Task: estimate the PBEsol result for a neutral Al-on-In antisite (site 5 of 5) in In5AlN6 [P3m1] (36-atom cell).
Answer: calculated gap between filled and empty levels 0.057 eV